DFT results

- RuO$_{4}$ (g) + 4 HCOOH (g) = Ru (s) + 4 CO$_{2}$ (g) + 4 H$_{2}$O (g): RPBE//rev-vdW-DF2 (remark: this method missed its lab check, putting depositions too far uphill) reaction energy without zero-point or thermal corrections -6.45 eV, ΔG at 200 °C with each gas at 1 bar -8.34 eV, ΔG at 300 °C with each gas at 1 bar -8.73 eV, ΔG at 400 °C with each gas at 1 bar -9.12 eV
- layered hexagonal (held flat) GaN with B on 4.17% of the cation sites, clamped to the wurtzite phase's (0001) plane at 0% biaxial strain, one quasi-random Ga46B2N48 cell: HSE06 on r²SCAN+rVV10 geometries (remark: not checked against measurements) valence-band edge referenced to that of the wurtzite film, with anion-site alignment 0.00 eV, conduction band offset (this phase's CBM minus the wurtzite film's, aligned on the anions) 0.09 eV
- Mo(110) surface with a 1/2 ML (2×1) oxygen overlayer in threefold sites, F atom (bonded to 3 Mo of the surface) of the adsorbed product of the step WF6 → WF5* + F*, at a coverage of 0.89/nm²: RPBE ΔSCF on r²SCAN+rVV10 geometries (remark: not checked against measurements; the product may have lower forms) F 1s binding energy plus the adsorbate-free surface's work function minus the 1s binding energy of F bonded to W in gaseous WF$_{6}$ -3.91 eV
- sinoite (Si$_{2}$ON$_{2}$), substitutional carbon on the nitrogen site: HSE shortest C–Si bond length, q = +1 1.86 Å, distance of the C atom from the lattice site, charge +1 0.07 Å, shortest C–Si bond length, q = 0 1.80 Å, distance of the C atom from the lattice site, charge 0 0.05 Å, shortest C–Si bond length, q = -1 1.74 Å, distance of the C atom from the lattice site, charge -1 0.16 Å
- CH$_{3}$ adlayer on the Rh(211) surface, supercell area of 1.07 nm²: rev-vdW-DF2 work function Φ at 7.5 nm⁻² 4.63 eV, mean Bader charge per adsorbate at 7.5 per nm² -0.16 e, work function Φ at 8.4 nm⁻² 4.65 eV, mean Bader charge per adsorbate at 8.4 per nm² -0.17 e, work function Φ at 9.4 nm⁻² 4.71 eV, mean Bader charge per adsorbate at 9.4 per nm² -0.15 e
- monoclinic HfO$_{2}$ (P2$_{1}$/c, monoclinic), substitutional arsenic on the oxygen site, 3-fold Hf-coordinated O site, mean distance 2.08 Å, total magnetic moment 0 μB for q = +5 and 1 μB for q = +4, metastable configuration for q = +4: DD-r²SCAN (remark: it has rearranged away from the named sites; one charge is never the lowest (negative U); the host also self-traps holes; such barriers missed their lab check, and real ones can be far lower) classical hole capture barrier at charge +4 from the configuration coordinate diagram 0.13 eV
- Σ67 (337)[1-10] symmetric tilt grain boundary in fcc Au: r²SCAN + Landauer transport (remark: this method missed its lab check; a lower structure may exist; may depend on the cell's size; the boundary changed form in its last relaxation) area-normalized resistance 0.104 fΩ m², mean electron reflectivity 8.31 %, Landauer–Büttiker conductance per unit area 0.7992 ×10¹⁵ S/m²
- clean TiSi$_{2}$(001) with the C54 structure, HfCl4 adsorbed on a full inhibitor layer of acetylacetone (enol) (bound by Hacac → C5H7O2* + H*; 2.6 per nm²), surface cell area 1.57 nm²: rev-vdW-DF2//r²SCAN+rVV10 (remark: not checked against measurements; the slab has a lower form) non-dissociative adsorption energy (negative if bound) -0.36 eV
- GaN(0001), with three Cl for every four top Ga atoms, etch step *GaCl2 + HF(g) → *GaCl2-F + H (on 1 N) (HF splitting its H-F bond), 1.05 nm² supercell: HSE06-D3(BJ)//r²SCAN+rVV10 (remark: not checked against measurements; the polar slab has an unscreened field) reactant adsorption energy before reaction (negative means binding) -0.39 eV
- 2H-WS$_{2}$, substitutional carbon on the tungsten site: r²SCAN+rVV10 (remark: this charge state isn't settled) Q$_{Bader}$(C), q = -2 -0.44 e
- OH/H-terminated Si(100)-(2×1), one OH and one H per dimer, with the OH groups all on one side of the row, etch step (*Si)2(*SiH)Si(OH) + HCl(g) → (*Si)2SiCl(OH) + *SiH2 (HCl breaking the Si-Si dimer bond), 1.18 nm² supercell: ωB97M-V//r²SCAN+rVV10 (remark: not checked against measurements) reactant adsorption energy before reaction (negative means binding) -0.44 eV, energy of reaction, separated reactants to product -1.08 eV, minimum ΔE$_{rxn}$ over the sites sampled (separated reactants → product) -1.17 eV
- hafnon (HfSiO$_{4}$), oxygen monovacancy, charge +2, atom: O with 2 Si at 1.65 to 1.76 Å and 1 Hf at 2.29 Å, 4.2 Å from the defect: HSE06 ΔSCF on r²SCAN geometries (remark: such values missed their lab check) ΔBE(O 1s) vs. defect-free bulk 1.80 eV
- gaseous Mo(CO)5(PH3), name: pentacarbonyl(phosphine)molybdenum: binary-encounter-Bethe (BEB) theory on Hartree-Fock orbitals with an ωB97M-V threshold (remark: not checked against measurements; Hartree-Fock's electronic state may differ from DFT's) electron-impact TICS at 50 eV 20.6 Å², electron-impact TICS at 70 eV 22.5 Å², electron-impact TICS at 100 eV 22.5 Å², electron-impact TICS at 200 eV 18.6 Å², electron-impact TICS at 500 eV 11.4 Å², electron-impact TICS at 1000 eV 7.00 Å²
- interstitial H near the interface of nitrided SiO2 on 4H-SiC(11-20), 6.8 Å into the 4H-SiC from interface 2, bonded to 1 C at charge +1, bonded to 4 Si at charge -1: HSE (remark: one site in one model; a metastable level; this method missed its lab check) ε(0/-1) − E$_{VBM}$, a-SiO$_{2}$ 3.82 eV, conduction band minimum of amorphous SiO$_{2}$ minus the (0/-1) charge transition level 3.65 eV
- WF$_{5}$Cl → WF$_{4}$Cl + F (gas phase): ωB97M-V//ωB97X-D3(BJ) (remark: not checked against measurements) 0 K bond dissociation energy 4.53 eV
- interfacial Al at coincident Cu(001)/TiN(001), solute on the most open Cu site, one per 0.83 nm², 13:9 cell match, 33.7° rotation, TiN strain 1.5% and 1.5%: r²SCAN (remark: not checked against measurements; an idealized interface, with no sites tried inside the TiN) solute binding energy relative to a substitutional site in bulk Cu, negative if bound -0.21 eV
- a-Si$_{3}$N$_{4}$ (NH$_{2}$ areal density = 4.3 nm⁻², NH areal density = 4.3 nm⁻²), etch step (*N)2SiF2 + H2O(g) → (*N)SiF2(OH) + *NH (H2O breaking the Si-N back bond; once the site has reacted with 1 HF), cleavage of the 1.73 Å bond of the Si initially coordinated by F at 1.59 and 1.61 Å and N at 1.73 and 1.75 Å, cell area 1.16 nm²: r²SCAN+rVV10 (remark: one patch of a glass that a learned potential made; one site of one small amorphous model; the surface is metastable, as it has a lower form) partial atomic charge (Hirshfeld) of the reacting N in the transition structure -0.33 e, partial atomic charge (Hirshfeld) of the reacting O in the transition structure -0.22 e, partial atomic charge (Hirshfeld) of the reacting H in the transition structure 0.08 e
- gas-phase dissociation Nb(NtBu)(NEt2)3⁻ → Nb(NEt2)3⁻ + NtBu: ωB97M-V//ωB97X-D3(BJ) (remark: not checked against measurements; the double hybrid and the other functionals disagree) energy change on dissociation at 0 K 5.36 eV
- tetragonal TiBaO$_{3}$ (P4mm, tetragonal), carbon interstitial: HSE (remark: the perfect host is probably unstable at 0 K; a lower state may be missing; the host's gap is unsure; this method missed its lab check) charge-state transition level (+4/+2) referenced to the VBM 2.91 eV, charge-state transition level (+4/+2) under the CBM 0.46 eV
- unimolecular dissociation pathway Pt(CO)$_{2}$(PF$_{3}$)⁻ → PF$_{3}$⁻ + Pt(CO)$_{2}$ in vacuum: ωB97M-V//ωB97X-D3(BJ) (remark: not checked against measurements) energy change on dissociation at 0 K 2.74 eV
- Ir (Fm-3m), free-standing 4.04 nm thick (100) film, 21 atomic layers: r²SCAN (remark: not checked against measurements) formation energy per atom relative to the parent bulk crystal at 0 K 0.138 eV per atom, (E − E$_{bulk}$)/A at 0 K (A the nominal surface area) 3.12 J/m^2
- substitutional Ga at a lattice site 1.9 Å below the ferromagnetic Co(0001) surface: RPBE on rescaled rev-vdW-DF2 geometries (remark: the same calculation in rev-vdW-DF2 missed its lab check on pure metals) ΔE for host + GaH$_{3}$(g) → host with Ga replacing one Co + 3/2 H$_{2}$(g) + Co(s, ferromagnetic) -1.26 eV, solute segregation energy (zero at the corresponding site 4.0 Å deep, negative where this site is more stable) 0.16 eV
- (101) surface of α-cristobalite SiO$_{2}$ bearing 2.4 trimethylsiloxy and 2.4 OH groups per square nanometer, O atom (in O4Ru; bonded to Ru, and to C of the surface) of reacted RuO4 (turned into CH3O4Ru (with CH3 from the slab, on Si)), at a coverage of 0.61/nm²: r²SCAN ΔSCF on r²SCAN+rVV10 geometries (remark: not checked against measurements; one of several forms of this termination; other products may be lower; less sure, as electrons probably drifted into a level that the hole pulls down) O 1s core-level shift (CLS) from the line of O bound to Ru in gas-phase RuO$_{4}$ -1.91 eV, final-state contribution to the O 1s core-level shift relative to O bonded to Ru in gas-phase RuO$_{4}$ -0.80 eV
- Cu2O(100) with 5.6 bridging OH per nm² (a model of copper's native oxide), carrying the product of RuCp2 → C10H9Ru* + H* (by C-H scission, and then H2O leaves to the gas, taking the surface's OH with it), H2 adsorbed, surface cell area 1.43 nm²: HSE06-D3(BJ)//r²SCAN+rVV10 (remark: not checked against measurements; the precursor's own reaction is doubtful) non-dissociative adsorption energy (negative if bound) -0.13 eV
- gas-phase ion-pair formation e⁻ + HfCl4(thf) → HfCl3(thf)⁺ + Cl⁻ + e⁻, thf: tetrahydrofuran: B2GP-PLYP-D3(BJ)//ωB97X-D3(BJ) (remark: not checked against measurements) thermodynamic threshold (T = 0 K) 6.97 eV
- pre-reaction complex of the gas-phase ligand exchange WO$_{2}$Cl$_{2}$ + Zn(C$_{2}$H$_{5}$)$_{2}$ → WO$_{2}$(C$_{2}$H$_{5}$)Cl + Zn(C$_{2}$H$_{5}$)Cl, calculated as a singlet: ωB97M-V//ωB97X-D3(BJ) (remark: not checked against measurements) enthalpy minus the summed enthalpies of the isolated reactants, all at 298 K -22.5 kJ/mol
- dissociation of adsorbed RuH$_{2}$(PF$_{3}$)$_{3}$ into adsorbed RuH$_{2}$(PF$_{3}$)$_{2}$ and PF$_{3}$ on the Al-terminated RuAl(100) surface: harmonic transition-state theory on RPBE//rev-vdW-DF2 (remark: an adsorbate has partly split) 300 °C reverse rate constant per site at unit coverages, log10(k/s⁻¹) -12.3
- gaseous HfCp2F, name: bis(cyclopentadienyl)fluorohafnium: B2GP-PLYP-D3(BJ)//ωB97X-D3(BJ) (remark: not checked against measurements) ionisation energy (vertical) 5.81 eV, first adiabatic ionization energy 5.78 eV, EA (adiabatic) 0.24 eV, first VDE of the corresponding monoanion 0.32 eV
- the gas-phase dissociation Si(nPr)Cl2 → Si(nPr)Cl + Cl: CCSD(T)//ωB97X-D3(BJ) (remark: not checked against measurements) 0 K bond dissociation energy 3.34 eV
- N substituting for S in free-standing monolayer 1T-PtS$_{2}$: HSE (remark: such values missed their lab check) charge-state transition level (+1/0) referenced to the VBM -0.15 eV, charge-state transition level (+1/0) under the CBM 2.84 eV, CTL (+1/0) w.r.t. vacuum -7.17 eV, charge-state transition level (0/-1) referenced to the VBM 2.24 eV, charge-state transition level (0/-1) under the CBM 0.45 eV, CTL (0/-1) w.r.t. vacuum -4.78 eV
- protolysis reaction TiF$_{4}$(g) + CH$_{3}$CH(CH$_{3}$)OH(g) → Ti(CH$_{3}$CH(CH$_{3}$)O)F$_{3}$(g) + HF(g): transition-state theory with Eckart tunneling on PW6B95-D3(BJ)//ωB97X-D3(BJ) (remark: the same calculation in ωB97M-V missed its lab check on rates) log10 rate constant (cm3 molecule-1 s-1, 100 °C, high-P limit) -17.1, log10 rate constant (cm3 molecule-1 s-1, 200 °C, high-P limit) -16.6, log10 rate constant (cm3 molecule-1 s-1, 300 °C, high-P limit) -16.3, log10 rate constant (cm3 molecule-1 s-1, 400 °C, high-P limit) -16.0
- bixbyite In2O3 (Ia-3), H on O's site: HSE shortest H–In bond length, q = +1 2.07 Å, distance of the H atom from the lattice site, charge +1 0.17 Å